DFT results

We ran BLYP on AuBe5-type ZrNi5 (F-43m) and found that its magnetization M is 0.10 μ_B/atom.